Q: What does LDA give for a free-standing 2D crystal of W2S3Se [Cm] (3 layers)?
A: The calculated lowest direct band-gap energy E_dir is 1.165 eV.

Q: What does PBE give for palladium monosilicide (PdSi) [P213]?
A: The lattice constant a is 4.884 Å, the mass per unit volume is 7.666 g/cm^3, the mean distance to the closest neighbouring atom is 2.581 Å and the min. internuclear distance is 2.581 Å.
When PdSi (Pnma) is measured, the density is 7.69 g/cm³.